DFT results

## ordered Ti$_{0.5}$Zr$_{0.5}$SnBi (P4mm, tetragonal)
r²SCAN results
D$_{calc}$: 9.128 g/cm³
mean nearest-neighbour distance: 2.991 Å
lattice parameter a: 4.062 Å
c: 8.760 Å
⟨d$_{NN}$⟩ (Bi site, 5-fold coordination): 3.086 Å

## ordered Cs$_{0.75}$Rb$_{0.25}$CaAs$_{0.5}$Sb$_{0.5}$ (I4mm, tetragonal)
r²SCAN results
D$_{calc}$: 3.606 g/cm³
mean nearest-neighbour distance: 3.291 Å
lattice parameter a: 7.505 Å
c: 16.97 Å
mean nearest-neighbour (NN) distance of cesium for a coordination number of 14: 4.202 Å
mean nearest-neighbour (NN) distance of rubidium for a coordination number of 14: 4.155 Å